DFT results

- erbium-doped zinc blende GaN, 25 at.% on the cation sublattice, fully relaxed Ga₃₆Er₁₂N₄₈ supercell, one special quasi-random structure: r²SCAN+rVV10 (remark: not checked against measurements) cell parameter a 4.663 Å
- 2H-WSe₂, fluorine-for-selenium substitution (FSe): r²SCAN+rVV10 fluorine Bader net charge at a total defect charge of +1 -0.73 e, fluorine Bader net charge at a total defect charge of 0 -0.74 e, fluorine Bader net charge at a total defect charge of -1 -0.75 e
- aqueous half-reaction [MoO3Cl]⁻ + H2O + e⁻ ⇌ [MoO2Cl(OH)2]²⁻: LC-ωPBE-D3(BJ)/SMD//B3LYP-D4 with no outer waters and a literature proton hydration energy (remark: the same calculation in ωB97M-V/SMD missed its lab check; the method's mean absolute error on like measurements is 0.44 V) standard reduction potential on the SHE scale -0.84 V
- gas-phase electron-impact dissociative ionization e + SiOCl₂ → SiCl₂⁺ + O + 2e: CCSD(T)//ωB97X-D3(BJ) (remark: not checked against measurements) thermochemical onset at 0 K 15.09 eV
- CH₂FCH₂ + H channel of gas-phase C₂H₅F dissociation, parent molecule: fluoroethane: PBE0-D3(BJ)//ωB97X-D3(BJ) (remark: not checked against measurements) bond dissociation energy at 0 K 4.20 eV
- diamond cubic Si in Fd-3m, Pd on Si's site, charge -1, spin 1/2, about C1 symmetry: PBEsol on HSE06 geometries (remark: not the lowest state that a search found; the ground state is unsure) summed spin population Σρ(Pd) 0.14 electrons, summed spin population Σρ(Si) 0.86 electrons
- the reaction cyclo[C(CH2CH)CH(O)CHCHCHCH]* + O* → cyclo[C(CHCH)CH(O)CHCHCHCH]* + OH* on Ru(10-11): harmonic transition-state theory on rev-vdW-DF2 (remark: this method missed its lab check on barriers) 200 °C forward rate constant per site at unit coverages, log10(k/s⁻¹) 0.4, 300 °C forward rate constant per site at unit coverages, log10(k/s⁻¹) 2.7, 400 °C forward rate constant per site at unit coverages, log10(k/s⁻¹) 4.3, log10 k_b (s⁻¹ per site, unit coverages) at 300 °C 2.0
- amorphous HfO2, reaction Hf-O + HBr → Hf-Br + H-O of one molecule with one Hf-O bond, at one 2.12 Å bond picked as typical, with the attacked Hf bonded to 6 O, and the leaving O to 4 Hf at angles of 89°, 102° and 137° to the bond: PBE0-D3(BJ) on r²SCAN+rVV10 geometries (remark: a learned potential made the glass) calculated Γ-point band gap of the cell before the molecule is introduced 6.33 eV